Simulation summary

| Crystal | Space group | System | Theory | Result |
|---|---|---|---|---|
| BeIn₂At₄ | P2₁ | gap: HSE06, wavelength: 589, thickness: 500 | an independent-particle absorption spectrum with spin-orbit coupling (PBE, with HSE06's shift) | calculated SOC-included offset of the absorption edge above Eg 0.20 eV; variation of the optical absorption onset with polarisation (SOC included) 0.08 eV; absorption coefficient α at λ = 589 nm (SOC included) 0.67 per μm; maximum theoretical photovoltaic efficiency of a 500 nm thick absorber layer including spin-orbit coupling 18.6 %; refractive index at 589 nm including spin-orbit coupling 3.52; birefringence Δn at 589 nm including spin-orbit coupling 0.218 |
| ZnTe | F-43m | gap: HSE06, wavelength: 589, thickness: 500 | an independent-particle absorption spectrum with spin-orbit coupling (PBE, with HSE06's shift) | calculated SOC-included offset of the absorption edge above Eg 0.03 eV; variation of the optical absorption onset with polarisation (SOC included) 0.00 eV; absorption coefficient α at λ = 589 nm (SOC included) 1.49 per μm; maximum theoretical photovoltaic efficiency of a 500 nm thick absorber layer including spin-orbit coupling 20.1 %; refractive index at 589 nm including spin-orbit coupling 3.15; birefringence Δn at 589 nm including spin-orbit coupling 0.000 |
| Tl₂PdCl₄ | P4/mmm | gap: HSE06, wavelength: 1550, thickness: 500 | an independent-particle absorption spectrum with spin-orbit coupling (PBE, with HSE06's shift) | calculated SOC-included offset of the absorption edge above Eg 1.92 eV; variation of the optical absorption onset with polarisation (SOC included) 0.37 eV; absorption coefficient α at λ = 1550 nm (SOC included) 0.00 per μm; maximum theoretical photovoltaic efficiency of a 500 nm thick absorber layer including spin-orbit coupling 1.4 %; refractive index at 1550 nm including spin-orbit coupling 2.07; birefringence Δn at 1550 nm including spin-orbit coupling 0.138 |
| IrTe₆Br₃ | R-3c | gap: HSE06, wavelength: 589, thickness: 500 | an independent-particle absorption spectrum with spin-orbit coupling (PBE, with HSE06's shift) | calculated SOC-included offset of the absorption edge above Eg 0.28 eV; variation of the optical absorption onset with polarisation (SOC included) 0.05 eV; absorption coefficient α at λ = 589 nm (SOC included) 16.55 per μm; maximum theoretical photovoltaic efficiency of a 500 nm thick absorber layer including spin-orbit coupling 23.3 %; refractive index at 589 nm including spin-orbit coupling 4.73; birefringence Δn at 589 nm including spin-orbit coupling 0.669 |
| Mg₂ZrI₆ | P3m1 | gap: HSE06, wavelength: 589, thickness: 500 | an independent-particle absorption spectrum with spin-orbit coupling (PBE, with HSE06's shift) | calculated SOC-included offset of the absorption edge above Eg 0.00 eV; variation of the optical absorption onset with polarisation (SOC included) 0.89 eV; absorption coefficient α at λ = 589 nm (SOC included) 19.16 per μm; maximum theoretical photovoltaic efficiency of a 500 nm thick absorber layer including spin-orbit coupling 32.4 %; refractive index at 589 nm including spin-orbit coupling 1.87; birefringence Δn at 589 nm including spin-orbit coupling 0.852 |
| CsRbO | C2/m | gap: HSE06, wavelength: 589, thickness: 500 | an independent-particle absorption spectrum with spin-orbit coupling (r2SCAN, with HSE06's shift) | calculated SOC-included offset of the absorption edge above Eg 0.55 eV; refractive index at 589 nm including spin-orbit coupling 2.07; birefringence Δn at 589 nm including spin-orbit coupling 0.101 |
| ordered HgSe₀.₂₅S₀.₇₅ | Pm | gap: HSE06, wavelength: 589, thickness: 500 | an independent-particle absorption spectrum with spin-orbit coupling (PBE, with HSE06's shift) | calculated SOC-included offset of the absorption edge above Eg 0.63 eV; variation of the optical absorption onset with polarisation (SOC included) 0.13 eV; absorption coefficient α at λ = 589 nm (SOC included) 0.00 per μm; maximum theoretical photovoltaic efficiency of a 500 nm thick absorber layer including spin-orbit coupling 5.9 %; refractive index at 589 nm including spin-orbit coupling 2.94; birefringence Δn at 589 nm including spin-orbit coupling 0.567 |